First-principles data

crystal & symmetry & case & functional & p-orbital spin population in the atom's PAW sphere [electrons] \\
\hline
monoclinic HfO2 & P21/c & Si on Hf's site next to Si on Hf's site, charge +1, spin 1/2, about C1 symmetry, nucleus: O with 3 Hf at 2.07 to 2.17 Å and 1 O at 2.13 Å, 2.13 Å from the atom with the most spin & HSE06 & 0.382 \\
sapphire (alumina) & - & defect pair of C replacing Al and Cl replacing O, charge +1, spin 1/2, about C1 symmetry, nucleus: O with 1 C at 1.35 Å and 2 Al at 1.87 to 2.17 Å, 1.35 Å from the atom with the most spin & HSE06 & 0.030 \\
AlN (aluminum nitride) & - & defect pair of B replacing Al and interstitial N, charge +2, spin 1/2, about Cs symmetry, nucleus: N with 1 N at 1.41 Å and 3 Al at 1.94 to 2.21 Å, 1.41 Å from the atom with the most spin & HSE06 & 0.073 \\